Simulation summary

Crystal; Space group; System; Method; Remark; Result
Rh₂PdSi₂; P4/mbm; -; SevenNet-0 (machine-learned potential); -; volume 13.8 Å³/atom
Sn₄HgSeTe₄; R3m; -; HSE12; doubtful; calculated band gap 0.61 eV
LiNbOsSn; F-43m; -; LAK; -; volume 16.3 Å³/atom
Zr4CdGa; I422; -2% uniaxial strain along [110]; rev-vdW-DF2; -; density of states within about 0.2 eV of the Fermi level 1.240 states/eV per atom
RbHS; R3m; under 3 GPa; DFT-LDA; -; "mean electronic relative permittivity 3.257; long-wavelength refractive index (mean over directions) 1.805; birefringence (extraordinary less ordinary index) -0.091"
BaInGe; P3m1; -; DFT (PBEsol); -; calculated band gap 0.00 eV
Be₂ZnHgSe₄; I4̄; -; DFT (PBEsol); -; energy of formation -0.60 eV/atom
V₆GeSn; Pm3̄; -; HLE17; -; density of states within about 0.2 eV of the Fermi level 1.548 states/eV per atom
Na₂MnSnS₄; I4̄; -; r2SCAN meta-GGA; -; net moment 0.00 μB/atom
Ca₂SiSe₅; Cm; -; r2SCAN meta-GGA; doubtful; static permittivity 13.8
VFe₃Se₄; P4̄3m; -; PET-OMat-S (machine-learned potential); -; "elastic constant C11 28.40 GPa; elastic constant C12 8.70 GPa; elastic constant C44 -1.27 GPa"
AgAl₂O₃I; Cm; -; r²SCAN+D3(BJ); -; density of states within about 0.2 eV of the Fermi level 0.044 states/eV per atom